Q: What does r2SCAN + spin-orbit coupling give for p-type transport in rhombohedral Sr$_4$MgRe$_2$O$_{12}$ (space group R$\bar{3}$m)?
A: The absolute Seebeck coefficient S(T = 300 K) at doping level N = 1e+18 cm⁻³ is 753 μV K⁻¹, the absolute Seebeck coefficient S(T = 300 K) at doping level N = 1e+19 cm⁻³ is 555 μV K⁻¹, the absolute Seebeck coefficient S(T = 300 K) at doping level N = 1e+20 cm⁻³ is 360 μV K⁻¹ and the absolute Seebeck coefficient S(T = 300 K) at doping level N = 1e+21 cm⁻³ is 180 μV K⁻¹.

Q: What does HSE06 + spin-orbit coupling give for orthorhombic BaGa$_2$Te$_4$ (space group Cccm)?
A: The relaxation-time-normalized electrical conductivity of the undoped crystal parallel to the a axis at 600 K is 0.00041 ×10¹⁸ per Ω m s, the relaxation-time-normalized electrical conductivity of the undoped crystal parallel to the a axis at 900 K is 0.017 ×10¹⁸ per Ω m s, the ratio of b-axis electrical conductivity to relaxation time at 600 K without doping is 0.00032 ×10¹⁸ per Ω m s, the ratio of b-axis electrical conductivity to relaxation time at 900 K without doping is 0.014 ×10¹⁸ per Ω m s, the σ$_c$/τ (undoped, 600 K) is 0.00032 ×10¹⁸ per Ω m s and the σ$_c$/τ (undoped, 900 K) is 0.013 ×10¹⁸ per Ω m s.

Q: What does r²SCAN give for tetragonal MgCdZn$_2$Te$_4$ (space group I$\bar{4}$2m)?
A: The rms deviation of magnesium atoms from their equilibrium positions along one axis at 0 K is 6.2 pm, the rms deviation of magnesium atoms from their equilibrium positions along one axis at 300 K is 13.0 pm, the rms deviation of zinc atoms from their equilibrium positions along one axis at 0 K is 5.1 pm, the rms deviation of zinc atoms from their equilibrium positions along one axis at 300 K is 13.1 pm, the rms deviation of cadmium atoms from their equilibrium positions along one axis at 0 K is 4.7 pm and the rms deviation of cadmium atoms from their equilibrium positions along one axis at 300 K is 13.8 pm.

Task: estimate the r²SCAN result for tetragonal ordered BeTe$_{0.5}$Se$_{0.5}$ (space group I$\bar{4}$2d) (at a temperature of 300 K).
Answer: phonon frequency at which cumulative κ$_{lat}$ reaches 50% of the total 64 cm⁻¹ and phonon frequency at which cumulative κ$_{lat}$ reaches 90% of the total 143 cm⁻¹